First-principles data

Crystal	Space group	Case	Theory	Remark	Result
HfZrO4	P-1	Mg on Zr's site, an ordered alloy, with the pure elements as reservoirs	rev-vdW-DF2 with HSE06 band edges	not checked against measurements	formation energy with the Fermi level at midgap 4.12 eV; stable charge state q at midgap E_F -2 e
clean (110) surface of tungsten	-	reaction [C5H4N]* + Hf(NMe2)4 → NMe2* + [C5H4N]Hf(NMe2)3* (Hf(NMe2)4 = tetrakis(dimethylamido)hafnium) at a full inhibitor layer of pyridine (bound by pyridine → C5H4N* + ½ H2; 4.7 per nm²), less one molecule per cell,, 1.48 nm² supercell, gas pressure 10 Pa	transition-state theory on rev-vdW-DF2//r²SCAN+rVV10	not checked against measurements; from a constrained structure, not a true saddle; the product can fall back, so it assumes a further step that takes 1 s; the true top may be higher; with estimated vibrations	log10 of the net rate per site in s⁻¹ at 150 °C, for this reaction in the absence of competing ones -17.1; log10 of the net rate per site in s⁻¹ at 250 °C, for this reaction in the absence of competing ones -17.6; log10 of the net rate per site in s⁻¹ at 350 °C, for this reaction in the absence of competing ones -17.9
gaseous Mo(CO)2(CNMe)	-	name: dicarbonyl(methyl isocyanide)molybdenum	ωB97M-V without VV10//ωB97X-D3(BJ)	-	dipole moment 5.61 D
CsK2	#194	cell and coordinates from the r²SCAN meta-GGA	r²SCAN + Boltzmann transport with a constant mean free path	this method missed its lab check; the bands' parts of the mean Hall coefficient nearly cancel, so unequal scattering could change even its sign	1/(e·abs(mean R_H)) at 295 K 1.30 ×10²² cm⁻³; μ_Hall/ℓ (T = 295 K, MFP ℓ in nm) 1.31 cm²/Vs
gas-phase reaction Ni(CO)3(py) → Ni(CO)2(py) + CO	-	py: pyridine	a collision-limit estimate on CCSD(T)//PBE0-D3(BJ)	not checked against measurements	maximum possible log10 k∞ at 200 °C, k∞ in s⁻¹ 3.8; maximum possible log10 k∞ at 300 °C, k∞ in s⁻¹ 6.1; maximum possible log10 k∞ at 400 °C, k∞ in s⁻¹ 7.7
NbAl3	#139	V_Al–H complex, most favorable of the nonequivalent Al sites, H surrounded by 2 Nb and 2 Al atoms	RPBE on rescaled r²SCAN geometries	not checked against measurements	interstitial H–vacancy binding energy without zero-point correction (positive = attractive) 0.79 eV
GaN	P63mc	Ge on Ga's site at the threading mixed (a+c) dislocation, Burgers vector 1/3⟨11-23⟩, line along [0001], glide plane (1-100), lowest core structure found, one defect per 10.4 Å of line	DFT-r2SCAN	not checked against measurements	charge transition level ε(+1/-1) at the dislocation core, relative to the bulk VBM 1.89 eV
zinc-blende Ge0.5Si0.5	#216	Rh_Si	DFT-HSE06	-	max. stable charge state q 1 e; lowest stable charge state q -1 e
InGaZnO4 (amorphous, low density, 5.24 g/cm³)	-	O atom (bonded to 3 In and 1 Zn; 3.27 Å from the defect) at an O vacancy holding one H (charge -1; as H on metal; the missing O was bonded to 2 In and 1 Ga; nearest metals Ga at 1.8 Å, In at 2.2 Å, In at 2.5 Å, Ga at 3.2 Å and In at 3.5 Å)	HSE06 on r²SCAN geometries	such values missed their lab check; a learned potential made the glass; metals trap two of the electrons, and in HSE06 such forms are almost never as stable as charge +1; includes a lasting rearrangement of the glass	C_Q(¹⁷O) -0.92 MHz
gas-phase reaction La(OiPr)3 + NH3 → La(NH2)(OiPr)2 + iPrOH	-	-	r²SCAN-D4//PBE0-D3(BJ)	not checked against measurements	reaction enthalpy ΔH_r at T = 298 K 91.6 kJ mol⁻¹
Cu	#225	freestanding 1.86-nm-thick (111)-oriented thin film, 9 atomic planes, ordered array of 9 O adatoms per nm² on the upper surface	DFT-r2SCAN	magnetic here, unlike the bulk, perhaps spuriously	separation of atomic planes 1 and 2 from the top after relaxation 2.101 Å; separation of atomic planes 2 and 3 from the top after relaxation 2.062 Å; separation of atomic planes 3 and 4 from the top after relaxation 2.070 Å
Au	Fm-3m	O migration by the interstitial mechanism, path: the lowest for long-range travel	DFT-r2SCAN	the same calculation in PBEsol missed its lab check	minimum eigenvalue of ΔP_ij = P_ij(saddle) − ⟨P_ij(ground state)⟩, averaged over orientations, P being the elastic dipole tensor (positive for expansion) -1.3 eV; intermediate principal component of the activation elastic dipole, saddle point minus orientation-averaged ground state (positive if it expands the crystal) 0.5 eV; maximum eigenvalue of the elastic dipole difference P_saddle − ⟨P_gs⟩, with ⟨ ⟩ the average over orientations (positive = expansive) 0.5 eV
vacant O site near the boundary between non-crystalline ZrO2 and non-crystalline Al2O3	-	interface 2, depth 3.1 Å into a-Al2O3, 3 aluminum neighbors	DFT-HSE06	one site in one model; the defect moves or rebonds away from this site; not converged with the cell's size; a lower structure may be missing; this method missed its lab check; includes rebonding	total mass-weighted displacement, +2/0 13.5 amu^½ Å
Ni3Sn-type ZrNi3	-	cell and coordinates from the r²SCAN meta-GGA	r²SCAN + Boltzmann transport with a constant mean free path	this method missed its lab check; a component's sign depends on the scattering that is assumed; the bands' parts of the mean Hall coefficient nearly cancel, so unequal scattering could change even its sign; so anisotropic that a polycrystal's value can lie far from the mean	ordinary low-field Hall coefficient R_H for B ∥ a at 295 K (negative for electrons) -4.53 ×10⁻¹⁰ m³/C; weak-field ordinary Hall constant at 295 K for a c-axis field (positive if hole-like) 13.9 ×10⁻¹⁰ m³/C; direction-averaged ordinary low-field Hall coefficient R_H at 295 K (negative for electrons) 1.62 ×10⁻¹⁰ m³/C
Al-terminated Al3Ti(110) slab with one Ta atom substituted for Al in its uppermost atomic plane	-	-	RPBE on rescaled rev-vdW-DF2 geometries	the same calculation in rev-vdW-DF2 missed its lab check on pure metals	formation energy of substitutional Ta on the Al site (referenced to the elemental solids) 1.94 eV; energy of the impurity at this site relative to the same kind of site 5.4 Å deep (negative means more stable here) 0.74 eV
gas-phase reaction SnI4 + H2O → SnI3(OH) + HI	-	-	transition-state theory on ωB97M-V//PBE0-D3(BJ)	not checked against measurements; the barrier from the reactants' complex may be much higher	log10 k_eff (s⁻¹) per molecule at 100 Pa co-reactant pressure and 200 °C -6.4; log10 k_eff (s⁻¹) per molecule at 100 Pa co-reactant pressure and 300 °C -4.7; log10 k_eff (s⁻¹) per molecule at 100 Pa co-reactant pressure and 400 °C -3.4